The (11-20) facet of ScCrAs2 (R-3m) (film thickness 5.6 Å) was studied in r2SCAN meta-GGA, where its calculated bandgap energy equals 0.00 eV.
Within r²SCAN+D3(BJ), SnReS3Se (C2/m) is found to have an average DOS within approximately ±0.4 eV of the Fermi level of 0.211 states/eV per atom.
Ba3InSb2O9 (P-3m1) was studied in MACE-MPA-0 (machine-learned potential), where its c44 equals 79.16 GPa and its Poisson's ratio (Hill) equals 0.217.
Within MACE-MPA-0 (machine-learned potential), Ir8Pt (I4/mmm) is found to have a Voigt–Reuss–Hill shear modulus of 199.0 GPa, a modulus of elasticity (Hill average) of 513.9 GPa, a c11 of 681.8 GPa, a c12 of 244.6 GPa, a c13 of 298.9 GPa and a c33 of 645.9 GPa.
Within r2SCAN meta-GGA, the (010) facet of Y2Al (Pnma) (film thickness 5.1 Å) is found to have a surface energy per unit area of 1.10 J m⁻².
Within HSE06 hybrid DFT, the (001) facet of GdFeO3-type BiRhO3 (film thickness 5.3 Å) is found to have an ionization energy of 5.04 eV.
Within PBEsol+D3, an In-on-Sb substitution in tetradymite-type Sb2SeTe2 (1 in every 14 substituted) (remark: doubtful: it includes the strain energy of another functional's geometry) is found to have a ΔE_sub of -0.55 eV.
Within DFT-LDA, a Mg-on-Cu substitution in Cu2HgGeS2Te2 (Fmm2) (1 in every 8 substituted) is found to have an average DOS within approximately ±0.4 eV of the Fermi level of 0.156 states/eV per atom.